* Sc2SbS (space group Pmmn): DFT (PBEsol) average DOS within approximately ±0.2 eV of the Fermi level 0.552 states/eV per atom, Voigt–Reuss–Hill shear modulus 50.10 GPa, VRH-averaged elastic modulus E 125.1 GPa, Voigt-Reuss-Hill Poisson ratio ν_VRH 0.249, polycrystalline longitudinal sound velocity 5.581 km s⁻¹, polycrystalline shear wave velocity 3.227 km s⁻¹
* NbC (space group P63/mmc): r2SCAN meta-GGA average DOS within approximately ±0.4 eV of the Fermi level 0.374 states/eV per atom, Voigt–Reuss–Hill shear modulus 162.3 GPa, VRH-averaged elastic modulus E 414.6 GPa, energy relative to the rock-salt phase 18.54 meV/atom, Voigt-Reuss-Hill Poisson ratio ν_VRH 0.277, polycrystalline longitudinal sound velocity 8.242 km s⁻¹ [experiment: NbC (B1, Fm-3m): shear modulus = 188 GPa (300 K); NbC (Fm-3m): Young's modulus = 580 GPa; NbC (fcc, Fm-3m): Poisson's ratio = 0.21]
* Rb2SBr4 (space group I4/mmm): PET-OMat-S (machine-learned potential) volume 40.2 Å³ per atom
* Ni4AgSn (space group C2/m): v2-sregTM (remark: doubtful: the average over energy may be far from the value at the Fermi level itself, and can even change the other way) average DOS within approximately ±0.2 eV of the Fermi level 0.902 states/eV per atom
* Nb3In (space group Pm-3n), +2% biaxial strain in the (001) plane, other dimensions held: r2SCAN meta-GGA average DOS within approximately ±0.2 eV of the Fermi level 1.522 states/eV per atom, strain energy per atom 14.96 meV/atom, mean biaxial stress (tension positive) 6.454 GPa
* Pd2Cu7Sn3 (space group Imm2): DFT-LDA (remark: doubtful: it includes the strain energy of another functional's geometry) enthalpy of formation -0.09 eV atom⁻¹
* BaSb (space group C2/m): r2SCAN meta-GGA shortest Ba nearest-neighbor distance 3.510 Å
* MnFe2Co4Pt2 (space group P3m1), ε_biax = -2% in the (0001) plane: PBEsol+DMFT maximum dynamically screened moment of a d shell in the paramagnetic state 2.059 μ_B, instantaneous d-shell moment (maximum over sites) 2.758 μ_B
* MnPtBi2O8 (space group Cmmm): r2SCAN meta-GGA net magnetic moment μ 0.27 Bohr magnetons per atom
* Sb2AsTe (space group C2/m): r2SCAN meta-GGA average DOS within approximately ±0.4 eV of the Fermi level 0.548 states/eV per atom
* Pt7Ni5 (space group Pmm2), ε_biax = -1% in the (010) plane: HSE12 average DOS within approximately ±0.4 eV of the Fermi level 0.300 states/eV per atom, degree of spin polarisation around EF -7.65 %, largest atomic spin magnetic moment 1.421 μ_B
* NiAuIn4 (space group P4/mmm): PBEsol+DMFT maximum dynamically screened moment of a d shell in the paramagnetic state 0.036 μ_B, instantaneous d-shell moment (maximum over sites) 0.950 μ_B, quasi-particle mass in units of the bare band mass 1.076
* PdPt5 (space group C2/m), under uniaxial strain of -0.75% in the [010] direction: EAM (force field) strain energy per atom 0.542 meV/atom, uniaxial normal stress (compression negative) -1.528 GPa
* ZrW2NbC4 (space group C2/m): r2SCAN meta-GGA mass density 11.12 g/cm^3
* TaAu5 (space group P4/mmm), -0.75% uniaxial strain along [100]: OFR2 volume 17.1 Å³ per atom
* V5Pd7 (space group C2/m): PET-OMat-S (machine-learned potential) softest optical mode frequency at q = 0 (negative if unstable) 75.74 cm^-1